First-principles data

crystal & space group & method & calculated band gap [eV] \\
\hline
MgCu₄S₅ & I4̄ & LDA & 0.0 \\
GeSiO₄ & I4₁md & HSE06@PBE & 5.0 \\